Computed values

| Compound | Symmetry | Theory | Remark | Formation energy per atom [eV per atom] | expt. |
|---|---|---|---|---|---|
| AlSb | P42/mnm | PBEsol | - | -0.05 | AlSb (F-43m): formation enthalpy -50.2 kJ/mol, or -0.26 eV/atom |
| orthorhombic InHf2B2 | Cmmm | MS0 | doubtful: it includes the strain energy of another functional's geometry | -0.60 | - |
| triclinic GaAl2InP2Sb2 | P1 | MS2 | doubtful: it includes the strain energy of another functional's geometry | -0.33 | - |
| HfZr2PtAu2Al3 | Amm2 | PET-OMAD-S (machine-learned potential) | - | -0.81 | - |